Formula  System  Theory  Remark  Calculated mean energy of the third-lowest majority-spin Mo d level in the gap (above the valence band edge) [eV]  Calculated bottom of the third-lowest majority-spin Mo d level in the gap (above the valence band edge) [eV]  Calculated top of the third-lowest majority-spin Mo d level in the gap (above the valence band edge) [eV]  Filling of the third-lowest majority-spin Mo d level in the gap [%]  Share on Mo of the third-lowest majority-spin Mo d level in the gap [%]
Mo-doped MgZnO2 (Pmc2₁) with 3.12% of the Zn sites replaced by Mo (6.6×10²⁰ cm⁻³)  ordered alloy, periodic array of neutral dopants, at the undoped r2SCAN lattice, site symmetry 1, no spin-orbit coupling  TASK on r2SCAN geometries  not checked against measurements; another form is close in energy, and other methods may prefer it; its carriers are neither clearly free nor bound  3.45  3.40  3.46  100  69